DFT results

compound	symmetry	case	theory	remark	substitution energy [eV]
TiTa3Mo4	P4/mmm	Hf on the Ta site (site 2 of 3), substituted fraction x = 1/12	r2SCAN+SOC	doubtful: it includes the strain energy of another functional's geometry	0.6
Pd2Sn	Pnma	Al on the Sn site, substituted fraction x = 1/8	DFT-HSE06	-	-0.8
stannite Cu2HgGeS4	I-42m	Ni on the Hg site, substituted fraction x = 1/4	DFT-PBEsol	-	0.0
TaWReS6	-	Cl on the S site (next to 1 Re and 2 W) in a sheet, substituted fraction x = 1/30	DFT-PBEsol	-	1.3
Si11C	P3m1	B on the C site, substituted fraction x = 1/4	r2SCAN+SOC	-	-1.0
W2Si	Fddd	Al on the Si site, substituted fraction x = 1/12	PET-MAD-S 1.6 (machine-learned potential)	-	0.6
Pt2Si	I4/mmm	Pb on the Pt site, substituted fraction x = 1/16	r2SCAN+SOC	-	4.3
Sr3PtSn3	P-1	Al on the Sn site (next to 1 Pt and 1 Sn), substituted fraction x = 1/12	optB88-vdW	doubtful: it includes the strain energy of another functional's geometry	0.6
β-TaNO	P21/c	Li substituting for Ta, 1 in 8	DFT-r2SCAN	-	7.0
wurtzite GaAs	-	Bi on the As site, substituted fraction x = 1/24	DFT (LDA)	doubtful: it includes the strain energy of another functional's geometry	1.2
InGa2As3	P1	Pb on the In site, substituted fraction x = 1/6	PET-OMat-S (machine-learned potential)	-	1.0
cubic double perovskite Cs2KInCl6	-	Hg on the In site, substituted fraction x = 1/4	PET-OMat-S+D3(BJ) (machine-learned potential)	-	3.4
TaWS3Se	P1	Bi on the Se site (next to 2 Ta and 1 W), substituted fraction x = 1/4	rVV10	-	1.7
Zr4AuC2As	P-6m2	Mo on the Zr site (site 2 of 2), substituted fraction x = 1/16	DFT-HSE06	-	1.6
BiRuF6	R-3	Sn substituting for Ru, 1 in 4	N12	doubtful: it includes the strain energy of another functional's geometry	-3.1
Zr2Sn3S10	P-3m1	Bi on the Sn site (site 2 of 2), substituted fraction x = 1/9	HSE06+D3(BJ)	doubtful: it includes the strain energy of another functional's geometry	1.7
Sr4PSe2	P2_1/m	C on the P site, substituted fraction x = 1/4	PET-MAD-S 1.6 (machine-learned potential)	-	4.3
Pt2Cu5Ge	Pbam	Pd on the Pt site, substituted fraction x = 1/8	DFT-r2SCAN	-	0.1
Sr3Pd4Bi2Sb2	P-3m1	In on the Bi site, substituted fraction x = 1/8	AM05	doubtful: it includes the strain energy of another functional's geometry	-0.2
TiMo3Se8	Pmm2	P substituting for Se (site 3 of 4), 1 in 16	SevenNet-l3i5 (machine-learned potential)	doubtful: it includes the strain energy of another functional's geometry	0.5
UCoGa5	P4/mmm	Ni on the Co site, substituted fraction x = 1/4	r2SCAN+rVV10	doubtful: it includes the strain energy of another functional's geometry	-0.2
Ga7P3Sb4	Cm	Cd substituting for Ga (site 1 of 7), 1 in 21	mBEEF	doubtful: it includes the strain energy of another functional's geometry	0.7
chalcopyrite AgInS2	-	Hg on the In site, substituted fraction x = 1/10	DFT-PBEsol	-	1.7
AgBO2	C2/m	Zn on the B site, substituted fraction x = 1/8	DFT-PBEsol	-	4.6
Mg4RhAg	P4/mmm	Zn substituting for Ag, 1 in 4	MS-PBEl	doubtful: it includes the strain energy of another functional's geometry	0.5
fergusonite LuNbO4	-	Bi on the Nb site, substituted fraction x = 1/4	r2SCAN+D3(BJ)-ATM	-	7.5
Zr3IrNi2Zn3	P-62m	Mn on the Ni site, substituted fraction x = 1/6	DFT-HSE06	doubtful: it includes the strain energy of another functional's geometry	3.1
SrY2O4	Fd-3m	In substituting for Y, 1 in 8	r2SCAN+D3(BJ)	-	5.3
TiSn3S6Se2	R-3m	Sb substituting for Se, 1 in 4	DFT-r2SCAN	-	1.6
NbPt	P4/mmm	Mn on the Nb site, substituted fraction x = 1/16	DFT-r2SCAN	-	0.6
stannite-type Cu2HgSnTe4	-	Pb on the Sn site, substituted fraction x = 1/4	DFT-PBEsol	-	0.4
Ga2Al4AsSb5	P3m1	Mg substituting for Al (site 2 of 4), 1 in 16	PBEsol+D3(BJ)	doubtful: it includes the strain energy of another functional's geometry	0.3